HSE06 run on α-alumina, V_O–Hf_Al, charge 0, spin 1/2, about C1 symmetry, nucleus: Hf with 5 O at 2.02 to 2.34 Å, part of the defect and with the most spin (remark: hardly checked against measurements for such a metal; the orbital term is left out, and may be large; the isotropic part lacks core polarization) finished: smallest-magnitude principal value of the ¹⁷⁷Hf hyperfine tensor = 13.4 MHz, hafnium-177 hyperfine interaction tensor eigenvalue with the middle absolute value = -29.5 MHz, ¹⁷⁷Hf principal hyperfine coupling constant (largest in magnitude) = 41.3 MHz
HSE06 on r²SCAN geometries run on amorphous In-Zn-O with In:Zn = 1:2, O atom (bonded to 4 Zn; 3.44 Å from the defect) at an O vacancy (charge +2; the missing O was bonded to 1 In and 3 Zn; nearest metals Zn at 2.1 Å, Zn at 2.3 Å, In at 2.6 Å, Zn at 2.9 Å and Zn at 2.9 Å) (remark: such values missed their lab check; a learned potential made the glass) finished: nuclear quadrupole coupling constant C_Q of ¹⁷O = -2.01 MHz
PBEsol ΔSCF on r²SCAN+rVV10 geometries run on (2×2)-O_hcp/Ru(0001) at θ_O = 0.25, surface O atom (bonded to 3 Ru, and to Hf of the adsorbate; 0.1 Å above the adsorbate-free surface's top heavy atom) beside intact adsorbed Hf(NEt2)4, coverage 0.57 per nm² (remark: its lab check passed, but had no case like this) finished: O 1s core-level binding energy (CLBE, Fermi-level reference, aligned to one measured peak) = 530.72 eV
one-shot HSE06 on r²SCAN+rVV10 orbitals and geometries run on a free-standing (111) film of 6 cation layers cut from cubic (fluorite, Fm-3m) CeO2, 1×2 cell, bare, doped with 2 La for Ce and 1 O vacancy per 102 Å² cell, dopants in the middle layers (remark: not checked against measurements; one-shot gaps come out too wide in this compound; the k-mesh can miss a band edge) finished: χ (face with higher E_vac) = 2.85 eV, electron affinity Eea of the termination with the lower vacuum energy = 2.73 eV, theoretical energy gap (counting any surface states) = 4.3 eV
r²SCAN+rVV10 run on one Na atom on free-standing monolayer 1H-MoS2 with two S vacancies, one in each face and as close as they can be, at 6% biaxial tension, at the transition state for passing through (remark: the highest hop lies on one face, not in the crossing) finished: deformation energy of the sheet = 1.15 eV
DD-RSH-CAM run on 3R-molybdenum disulfide (space group R3m), Be_Mo defect (remark: a lower state may be missing) finished: (−/0) charge transition level above the VBM = 0.29 eV, (−/0) charge transition level below the CBM = 1.03 eV, (2−/−) charge transition level above the VBM = 0.76 eV, (2−/−) charge transition level below the CBM = 0.56 eV
rev-vdW-DF2 run on monolayer SnS2 supported by a polar CuBiP2S6 monolayer, √3×√3 on 1×1 cells, rotated by 30°, the polar layer strained to fit, the polar layer's dipole away from SnS2, which lies on its side without the Cu (remark: not checked against measurements) finished: valence band edge Ev relative to the vacuum above the top surface = -6.497 eV, conduction band edge Ec relative to the vacuum level on the upper side = -5.435 eV
HSE06 on r²SCAN geometries run on amorphous InGaZnO4 quenched at 3 K/ps, Ga atom (neighbours O at 1.85, 1.92 and 1.94 Å; nearest metal Ga at 2.99 Å; 3.69 Å from the defect) with the most spin in its sphere at an O vacancy holding one H (charge 0; as H on metal; the missing O was bonded to 1 In and 2 Ga; nearest metals Ga at 1.8 Å, Ga at 2.2 Å, In at 2.4 Å, In at 3.2 Å and In at 3.7 Å) (remark: not checked against measurements; a learned potential made the glass; it may ionize in a larger cell; this method's Ga and In couplings were 30 to 70% too small in two measured radicals; the isotropic part lacks core polarization; this form is never the stable one in HSE06) finished: ⁶⁹Ga isotropic hyperfine coupling constant = 4167 MHz, gallium-69 principal hyperfine value of least magnitude = 4100 MHz, principal value of A(⁶⁹Ga) with the second-largest magnitude = 4102 MHz, principal ⁶⁹Ga hyperfine coupling constant of largest magnitude = 4299 MHz
r²SCAN on r²SCAN+rVV10 geometries run on hydroxylated monoclinic HfO2 (001) facet with 7.6 μ-OH groups per nm², surface Hf atom (bonded to 6 O, and to F of the adsorbate; 1.0 Å below the adsorbate-free surface's top heavy atom) beside reacted ClF3 (split into ClF2 (on Hf and O) and F (on Hf)), coverage 0.95 per nm² (remark: other products may be lower) finished: atoms-in-molecules (AIM) charge on Hf in the ground state = 2.68 e, Bader charge of Hf with the core hole (hole charge included) = 2.86 e
TASK run on a P vacancy near the interface of pseudomorphic In0.5Ga0.5P on GaAs(001), 0.7 Å into the In0.5Ga0.5P from interface 1, at a site bonded to 3 Ga + 1 In (remark: one site in one model; not converged with the cell's size; the same calculation in HSE06 missed its lab check) finished: energy of the 0/-1 transition level relative to the valence-band edge of GaAs = 0.67 eV
r²SCAN with semicore states run on amorphous In-Ga-Zn oxide (In:Ga:Zn = 2:3:1), O atom (bonded to 2 In and 1 Ga at 1.82 to 2.23 Å), defect-free, quenched sample 7 (remark: such values missed their lab check; a learned potential made the glass) finished: nuclear quadrupole coupling constant C_Q of ¹⁷O = -3.16 MHz
r²SCAN+rVV10//rev-vdW-DF2 run on reaction Ru(CO)5(g) + Al(CH3)3(g) → RuAl(s) + 3/2 C2H6(g) + 5 CO(g) (remark: this method missed its lab check, putting depositions too far uphill) finished: reaction energy without zero-point or thermal corrections = 1.25 eV, ΔrG at 200 °C, pi = 1 bar for every gas = -1.49 eV, ΔrG at 300 °C, pi = 1 bar for every gas = -2.03 eV, ΔrG at 400 °C, pi = 1 bar for every gas = -2.55 eV
r2SCAN run on sp²-bonded a-BN with one extra Ag atom, charge +1, mean over cells' lowest sites (remark: this method missed its lab check; the glass is a bond-switching model) finished: shortest interatomic distance from Ag = 2.18 Å
harmonic transition-state theory on r²SCAN+rVV10//rev-vdW-DF2 run on reaction Hf(CH3O)(MeCp)2(CH3)* + H* → Hf(MeCp)2(CH3)* + CH3OH* on Hf/N-terminated HfN(100) (remark: the same calculation in rev-vdW-DF2 missed its lab check on barriers; the barrier may be far too high, as the path may not begin at the reactant's lowest pose) finished: log10 k_fwd (s⁻¹ per site, unit coverages) at 200 °C = -20.3, log10 k_fwd (s⁻¹ per site, unit coverages) at 300 °C = -14.6, log10 k_fwd (s⁻¹ per site, unit coverages) at 400 °C = -10.6, log10 of the site-normalized backward rate constant in s⁻¹ at unit coverages, 300 °C = 3.7
PBEsol run on rutile TiO2 supercell (16 formula units) containing 1 interstitial H plus 1 Lu substituting for Ti, lowest arrangement found, stress-free, space group P1, the ideal rutile cell's axes a ≤ b (remark: not checked against measurements; the rutile cell can't hold a distortion that may lower it) finished: a-axis lattice constant = 4.586 Å, unit-cell edge length b = 4.662 Å, unit-cell dimension c = 2.973 Å, formula-unit volume = 31.78 Å³, largest deviation of α, β or γ from 90° = 0.8 deg
HSE06 run on 4H-silicon carbide, Be_Si defect, 4H polytype, charge 0, spin 1, on the hexagonal site of Si, about Cs symmetry, nucleus: C with 3 Si at 1.87 Å and 1 Be at 2.07 Å, with the most spin, mean of 2 alike finished: smallest-magnitude principal value of the ¹³C hyperfine tensor = 6.05 MHz, principal ¹³C hyperfine coupling constant of intermediate magnitude = 8.92 MHz, ¹³C hyperfine principal value Azz (largest in magnitude) = 67.3 MHz, core spin-polarisation contribution to the ¹³C Fermi contact term = -24.2 MHz